Simulation summary

Within HSE06, a neutral In vacancy defect (Vac_In) (site 1 of 4) in In6N5As (Cm) (supercell of 36 atoms) is found to have a computed occupied-unoccupied gap of 0.000 eV.
Within LDA, neutral Li on the Ir site (Li_Ir) in LiNbIrAl (F-43m) (supercell of 32 atoms) is found to have a computed occupied-unoccupied gap of 0.000 eV.
Cu2CdSnSeTe3 (Cm) was studied in HSEsol, where its computed occupied-unoccupied gap equals 0.574 eV.
Al substituting for Mo (site 4 of 4) in Mo4Se3Te5 (Pm) (25% Al) was studied in r2SCAN (remark: doubtful: the moment doesn't fit the electron count, so bands are partly filled on this k-mesh), where its computed occupied-unoccupied gap equals 0.000 eV.
Within PBEsol, neutral Sb on the In site (Sb_In) (site 2 of 3) in In6As5Sb (C2) (supercell of 36 atoms) is found to have a computed occupied-unoccupied gap of 0.000 eV.
W4SiSe7 (P-6m2) (closely spaced dopants) was studied in rMS-RPBEl, where its computed occupied-unoccupied gap equals 0.051 eV.
Within optB88-vdW, Ga3N2P (Cm) is found to have a computed occupied-unoccupied gap of 0.199 eV.
As substituting for Si in ZrSiS (P4/nmm) (1 in 8) was studied in PBEsol, where its computed occupied-unoccupied gap equals 0.000 eV.
Within HSE06, a Fe atom occupying a Mn lattice site (Fe_Mn) in TiMnCoSn (F-43m) (1 of 8 replaced) (remark: doubtful: the moment doesn't fit the electron count, so bands are partly filled on this k-mesh) is found to have a computed occupied-unoccupied gap of 0.000 eV, a net spin magnetization integrated over the cell of 33.25 Bohr magnetons and a largest local spin magnetic moment μ_spin of 3.857 Bohr magnetons.
Within LDA, a Sn atom occupying a Tl lattice site (Sn_Tl) in KTlTe2 (I4/mcm) (1 of 8 replaced) is found to have a computed occupied-unoccupied gap of 0.000 eV.
A neutral In vacancy defect (Vac_In) (site 3 of 4) in In4Ga2AsSb5 (P3m1) (supercell of 36 atoms) was studied in SOGGA, where its computed occupied-unoccupied gap equals 0.000 eV.
An As atom occupying a Bi lattice site (As_Bi) (site 2 of 3) in BaSrMg2Bi4 (I4mm) (1 of 20 replaced) was studied in PBEsol, where its computed occupied-unoccupied gap equals 0.000 eV.
A Cd atom occupying a Pd lattice site (Cd_Pd) in ZrPdSi (Pnma) (1 of 8 replaced) was studied in MS1, where its computed occupied-unoccupied gap equals 0.000 eV.
Within HSE06, an O atom occupying a N lattice site (O_N) (site 2 of 2) in In6N2P3As (P3m1) (1 of 8 replaced) is found to have a computed occupied-unoccupied gap of 0.000 eV.
Within PBEsol+D3(BJ), a neutral Te vacancy defect (Vac_Te) (next to 3 Hg and 1 Zn) in HgZn2STe2 (P3m1) (supercell of 24 atoms) is found to have a computed occupied-unoccupied gap of 0.130 eV.
Within HSE06, a neutral Al vacancy (site 1 of 3) in Al6PAs5 (P-4m2) (48-atom cell) is found to have a computed occupied-unoccupied gap of 0.000 eV.
An As atom occupying a Si lattice site (As_Si) in SnGe5Si2 (Amm2) (1 of 8 replaced) was studied in HSE06, where its computed occupied-unoccupied gap equals 0.000 eV.
Within LDA, neutral H in an interstitial position (H_i) in Sn2GeS2Se4 (P3m1) (supercell of 36 atoms) is found to have a computed occupied-unoccupied gap of 0.000 eV.
A Se atom occupying a N lattice site (Se_N) (site 1 of 5) in Ga8N5P3 (P3m1) (1 of 15 replaced) was studied in r2SCAN, where its computed occupied-unoccupied gap equals 0.000 eV.
Within HSE06, a Sb atom occupying a Zn lattice site (Sb_Zn) in Rb3ZnH5 (I4/mcm) (1 of 4 replaced) is found to have a computed occupied-unoccupied gap of 1.357 eV, a net spin magnetization integrated over the cell of 1 Bohr magnetons and a largest local spin magnetic moment μ_spin of 0.225 Bohr magnetons.
A Sn atom occupying an As lattice site (Sn_As) (site 1 of 3) in In6NP2As3 (P1) (1 of 12 replaced) was studied in BEEF-vdW, where its computed occupied-unoccupied gap equals 0.000 eV.
Within HSE06, an In atom occupying a Co lattice site (In_Co) in FeSi-type cobalt monosilicide (1 of 16 replaced) is found to have a computed occupied-unoccupied gap of 0.000 eV.
Within PBEsol, MoIn2SbO8 (Cmmm) (remark: not the ground state) is found to have a computed occupied-unoccupied gap of 0.000 eV.
Within PBEsol, a neutral S vacancy defect (Vac_S) in soluble anhydrite (calcium sulphate) (P6422) (supercell of 54 atoms) is found to have a computed occupied-unoccupied gap of 0.400 eV.
A neutral Ga vacancy defect (Vac_Ga) (site 2 of 3) in Ga7P6As (R3) (supercell of 28 atoms) was studied in r2SCAN (remark: doubtful: a missing or small moment may come from starting with too little spin, or none), where its computed occupied-unoccupied gap equals 0.000 eV.
Within HSE06, neutral H in an interstitial position (H_i) in β-ferrous sulphate (supercell of 48 atoms) is found to have a computed occupied-unoccupied gap of 0.132 eV, a net spin magnetization integrated over the cell of 31 Bohr magnetons and a largest local spin magnetic moment μ_spin of 3.572 Bohr magnetons.
Within HSE06, TiSnPt2S8 (P2/m) is found to have a computed occupied-unoccupied gap of 0.043 eV.
Within HISS, a Ga atom occupying a Si lattice site (Ga_Si) in SiWO5 (C2/c) (1 of 4 replaced) is found to have a computed occupied-unoccupied gap of 4.306 eV, a net spin magnetization integrated over the cell of 1 Bohr magnetons and a largest local spin magnetic moment μ_spin of 0.875 Bohr magnetons.
Within optB88-vdW, P substituting for S (site 1 of 3) in Pt4S4SeTe3 (Cm) (1 in 12) is found to have a computed occupied-unoccupied gap of 0.000 eV.
Within HISS, W substituting for Bi in Bi4Si3O12 (I-43d) (1 in 8) is found to have a computed occupied-unoccupied gap of 3.559 eV and a net spin magnetization integrated over the cell of 3 Bohr magnetons.
A Si atom occupying a Ga lattice site (Si_Ga) (site 2 of 4) in Ga8PAs7 (R3) (1 of 16 replaced) was studied in HSE06, where its computed occupied-unoccupied gap equals 0.000 eV.
Within LDA, a Pb atom occupying an In lattice site (Pb_In) (site 1 of 2) in In2Ga2SeTe3 (P3m1) (1 of 8 replaced) (remark: doubtful: the moment doesn't fit the electron count, so bands are partly filled on this k-mesh) is found to have a computed occupied-unoccupied gap of 0.000 eV.